DFT results

## a-HfO₂ with each replaced O exchanged for 2 Br, 0.8 per nm², starting from the bare surface, recoil ejection of Br from the surface, 1.19 nm² slab at 0 K, Br launched along the outward normal from 0.40 Å below the top atom, 2 bonds to substrate Hf
r²SCAN+rVV10 on r²SCAN geometries results
remark: not checked against measurements; a learned potential made the glass
energy cost of removing a neutral bromine atom with all atomic positions fixed: 5.40 eV

## H-terminated Si₀.₅Ge₀.₅(100)-(2×1) (one H per dimer atom) after addition of 2.4 HCl per nm², recoil ejection of Cl from the surface, outermost Cl atom with 1 Cl-Si bond to the surface, recoil along the outward surface normal, 1.22 nm² cell, 0 K
r²SCAN+rVV10 on r²SCAN geometries results
remark: not checked against measurements
energy cost of removing a neutral chlorine atom with all atomic positions fixed: 4.53 eV

## tungsten (110) with 0.5 monolayer of adsorbed oxygen in threefold hollow sites, forming a (2×1) superstructure, recoil ejection of W from the surface, 0 K, 1.13 nm² cell, W kicked outward along the normal, 10 W-W and 2 W-O bonds to the surface, 1.14 Å below the topmost atom
PBEsol on r²SCAN geometries results
remark: the same calculation in r2SCAN missed its lab check on differences between elements' cohesive energies; the free atom's calculated spin isn't the real one's
energy cost of removing a neutral tungsten atom with all atomic positions fixed: 12.62 eV

## initially adsorbate-free TiN(100) slab with H added at an areal density of 8.4 nm⁻², recoil ejection of NH3 from the surface, NH₃ recoiling as a unit along the outward normal, bound to the surface by 1 N–Ti bond, its N initially 0.65 Å below the uppermost atom, 0.71 nm² supercell at 0 K
PBEsol on r²SCAN geometries results
remark: not checked against measurements
rigid separation energy of neutral NH₃ from the surface (no atoms relaxed): 1.59 eV

## GaN(0001) with 0.75 ML OH and 0.25 ML H₂O on top Ga sites, recoil ejection of Ga(OH) from the surface, Ga(OH) launched as a whole along the outward normal, its Ga having 3 bonds to surface N and lying 2.34 Å below the outermost atom, 1.05 nm² surface cell, T = 0 K
PBEsol on r²SCAN geometries results
remark: not checked against measurements
rigid separation energy of neutral Ga(OH) from the surface (no atoms relaxed): 7.24 eV

## initially clean asymmetric-dimer Si(100)-p(2×2) with HBr added to a coverage of 5.1 × 10¹⁴ cm⁻², recoil ejection of SiHBr from the surface, center-of-mass impulse on SiHBr along the outward normal, with its Si atom 2.12 Å below the highest atom and 2 Si-Si bonds to the substrate, cell area 1.18 nm², T = 0 K
r²SCAN+rVV10 on r²SCAN geometries results
remark: the same calculation in r2SCAN missed its lab check on differences between elements' cohesive energies
rigid separation energy of neutral SiHBr from the surface (no atoms relaxed): 4.60 eV

## fluorinated In₂O₃(111) (bixbyite) with 3.4 μ-F per nm², recoil ejection of F from the surface, highest-lying F (2 F-In bonds to the surface) kicked 50° from the outward normal at a random open azimuth, 1.78 nm² in-plane cell, 0 K
r²SCAN+rVV10 on r²SCAN geometries results
remark: not checked against measurements
energy cost of removing a neutral fluorine atom with all atomic positions fixed: 5.24 eV

## initially clean asymmetric-dimer Ge(100)-p(2×2) with HF added to a coverage of 6.3 × 10¹⁴ cm⁻², recoil ejection of HF from the surface, centre-of-mass kick of HF away from the surface along its normal, HF not covalently bonded, F uppermost, 1.28 nm² cell, 0 K
RPBE on r²SCAN geometries results
remark: the same calculation in r2SCAN missed its lab check on differences between elements' cohesive energies
rigid separation energy of neutral HF from the surface (no atoms relaxed): 0.79 eV